r²SCAN+D3(BJ) predicts that Ti₃STe₅ in P3m1 has a DOS near E_F (about ±0.2 eV) of 0.403 states/eV per atom.